Calculated properties

We ran rev-vdW-DF2 on the surface reaction AlH3Cl* + CoCl* ⟶ AlH2Cl* + CoHCl* on the Al/Co-terminated CoAl(110) slab (remark: this method puts whole depositions too far uphill; the program warned about an electronic state) and found that its reaction energy with each species adsorbed separately is -0.52 eV.

When a Si atom (bonded to 2 N and 2 C) of intact adsorbed SiMe2(NMe2)2 on bare monoclinic ZrO2(-111) (coverage 0.75 per nm²) is calculated with PBEsol ΔSCF on r2SCAN+rVV10 geometries (remark: its lab check passed, but had no case like this), the Si 2p3/2 XPS peak position on a binding-energy scale zeroed at the adsorbate-free surface's vacuum level and calibrated with one measured line is 106.70 eV.

We ran r2SCAN+rVV10 on the reaction Mo(NMe2)4 → C8H23MoN4* + H* (by C-H scission; Mo(NMe2)4 = tetrakis(dimethylamido)molybdenum) at a full inhibitor layer of butanethiol (bound by BuSH → C4H9S* + ½ H2; 5.9 per nm²), less one molecule per cell, on bare Mo(110) (1.54 nm² cell) (remark: an unconfirmed saddle) and found that its Bader atomic charge of the C atom taking part in the reaction, at the transition state is 0.39 e and its Bader atomic charge of the H atom taking part in the reaction, at the transition state is -0.25 e.

We ran rev-vdW-DF2 on an ordered monolayer of the thiol C7H8S (R-SH → RS* + ½ H2, R = benzyl) on bare Cu(111) (3.64 molecules per nm², 1 per cell) (remark: this kind of calculation missed its lab check; without the metal adatoms that real thiolates bind) and found that its monolayer thickness d between the uppermost atoms of the uncoated substrate and of the molecules, neglecting H is 6.1 Å.

When an O atom (bonded to 2 In and 2 Zn; 2.99 Å from the defect) at an O vacancy holding one H (charge +1; as H on metal; the missing O was bonded to 1 In, 1 Ga and 1 Zn; nearest metals Ga at 1.6 Å, Zn at 2.0 Å, In at 2.4 Å, Zn at 3.5 Å and Zn at 3.7 Å) in a-In–Ga–Zn–O with cation ratio In:Ga:Zn = 2:1:2 is calculated with r²SCAN (remark: not checked against measurements; a learned potential made the glass; without the cell's charged background, about 0.2 eV higher per unit of positive charge; with the core hole its sign may differ), the initial-state O 1s core-level shift (CLS) from the mean O binding energy in the defect-free film is 0.57 eV and the initial-state contribution to the O 1s binding energy shift, referenced to the same atom with no defect present is 0.42 eV.

We ran optB86b-vdW on r2SCAN geometries on titanium diffusing interstitially in cubic WN (Pm-3m) (remark: not checked against measurements; a lower path may be missing) and found that its migration barrier in all three dimensions is 6.16 eV and its solution energy at the highest saddle point, relative to bulk Ti is 3.45 eV.

When the F-43m SiGe host with gallium incorporated at 1.56% of the silicon lattice positions (3.7×10²⁰ cm⁻³) (neutral dopants arranged periodically in an ordered alloy, fixed undoped r2SCAN cell, without spin-orbit interaction) is calculated with LAK on r2SCAN geometries (remark: not checked against measurements), the VBM shift upon doping, with host-core alignment is 0.080 eV, the retained spectral weight at the valence band maximum (VBM) is 94 %, the atom-projected weight of Ga at the valence band edge E_V is 2.8 %, the energy shift of the bottom of the conduction band on doping, with the cores of the host atoms lined up is 0.030 eV, the band-unfolding weight of the CBM state is 99 % and the projection of the CBM state onto Ga is 0.4 %.

We ran r2SCAN+rVV10 on the reaction B-O + H2O → B-OH + H-O of one molecule with one B-O bond in BSG dielectric containing four boron atoms per 15 silicon atoms (represented by Si30B8O72) (at one 1.37 Å bond picked for a low transition state, with the attacked B bonded to 3 O, and the leaving O to 1 B and 1 Si at an angle of 124° to the bond, with the molecule beside it, before it reacts) (remark: the glass is a bond-switching model) and found that its B–O distance (attacked atom to leaving atom) is 1.42 Å, its B(attacked)–O(molecule) distance is 1.71 Å, its distance d(O–H) between the molecule's O and the H being transferred is 0.98 Å and its distance between the leaving O and the transferred H is 2.43 Å.